Simulation summary

rev-vdW-DF2 predicts that an ordered monolayer of the thiol C11H24OS (R-SH → RS* + ½ H2, R = 11-hydroxyundecyl) on pristine (111) facet of Pt (4.28 molecules per nm², 2 per cell) has a number of tail bonds in the gauche conformation of 0 per cell, an average number of bonds to the surface of 2.5 per molecule and a mean d(S_mol–Pt_surf) of 2.43 Å.